Calculated properties

r²SCAN gives Hf2Ti3Nb3C4 (space group P3m1) a lattice constant a of 3.116 Å and a lattice constant c of 20.01 Å.

GGA-PBEsol predicts that La4AgZn2Al (space group R-3m) has a volume of 26 Å³ per atom.

r²SCAN gives the (100) surface plane of In2GaAs3 (space group Cmc21) (8.2 Å thick film) an ionization potential of 5.3 eV.

r²SCAN+rVV10 predicts that Ti2MnSe4S2 (space group C2/m) has a density of 4.663 g/cm³, a mean distance to the nearest neighbour of 2.432 Å, a lattice constant a of 13.18 Å, a lattice constant b of 3.495 Å, a lattice constant c of 8.693 Å and a β of the conventional cell of 109.3 °.

HSE gives K2HfH6 (space group P-62m) a computed band gap of 4.9 eV.

optPBE-vdW predicts that neutral Sn on the Si site (4-fold site) in Sn3GeSi2N8 (space group R3m) (28-atom simulation cell) has a computed widest gap near the Fermi level of 0.827 eV and a computed gap between filled and empty levels of 0.827 eV.

RS-DDH predicts that Al6PAs5 (space group P-4m2) has a computed widest gap near the Fermi level of 2.058 eV and a computed gap between filled and empty levels of 2.058 eV.

r²SCAN gives the (11-20) surface plane of La3ZnN (space group R-3c) (7.0 Å thick film) a density of states within about 0.2 eV of the Fermi level of 0.674 states/eV per atom.

r²SCAN gives a thin film exposing the (010) face of VNi2Ge (roughly 8 angstroms thick, using the ordered phase's crystallographic axes, outermost nickel atoms replaced by palladium) a work function of 4.7 eV.

MS1 gives MgCd3SSe3 (space group Pm) (remark: doubtful: it includes the strain energy of another functional's geometry) a formation energy of -0.8 eV per atom.

GGA-PBEsol gives the (100) surface plane of RhNiCu2 (space group I-4m2) (3.6 Å thick film) a surface energy of 2.1 J/m².

GGA-PBEsol gives MgLuScB6 (space group P-6m2) a volume of 10 Å³ per atom.

HSE12s gives the (11-20) surface plane of Co2AgCu (space group R3m) (3.9 Å thick film) (remark: doubtful: it includes the strain energy of another functional's geometry) a surface energy of 1.1 J/m².

MS-B86bl predicts that 1T-ZrTe2 (space group P-3m1) has a density of states within about 0.4 eV of the Fermi level of 0.301 states/eV per atom.

DFT-LDA gives the (100) surface plane of Ti2Ta2Zn (space group Fmmm) (3.5 Å thick film) a work function of 3.8 eV.

r²SCAN gives a neutral Pd vacancy defect (site 4 of 5) in ScPd14Zn (space group P4/mmm) (32-atom simulation cell) a density of states within about 0.4 eV of the Fermi level of 0.995 states/eV per atom.

r²SCAN gives K2HOBr (space group P21/m) a volume of 23 Å³ per atom.

r²SCAN gives In substituting for Pd (next to 8 Zr) in HfZr3Pd2 (space group P4mm) (1 in 8) a density of states within about 0.4 eV of the Fermi level of 0.669 states/eV per atom.

HISS gives the (110) surface plane of Fr2Se3 (space group Cmc21) (19.5 Å thick film) a computed smallest direct gap of 2.269 eV.

MACE-MPA-0 (machine-learned potential) predicts that AgMnBr3 (space group C2/m) has a shear modulus (Hill average) of 5.81 GPa, a Young's modulus (Hill average) of 15.16 GPa, a Poisson's ratio (Hill average) of 0.305, a longitudinal speed of sound in a polycrystal of 2.143 km/s, a transverse speed of sound in a polycrystal of 1.134 km/s and an elastic Debye temperature of 122.0 K.

HSE gives the neutral Sc self-interstitial in Sc4SbTe3 (space group I4/mmm) (32-atom supercell, referenced to the pure elements) (remark: doubtful: it includes the strain energy of another functional's geometry) a formation energy of 4.0 eV.

HSE06+D3(BJ) gives a Br substitutional on Se (next to 3 Hf) in Hf2ZrS4Se2 (space group P3m1) (1/8 substitution) (remark: doubtful) a computed widest gap near the Fermi level of 0.865 eV, a net spin moment of the cell of 0.500 μB and a largest spin moment on one atom of 0.055 μB.

WC gives Pd6BC (space group P312) a computed band gap of 0.0 eV.

HSE gives a nanosheet of platinum diselenide (space group R-3m) (2-layer-thick film) an electron affinity of 4.3 eV.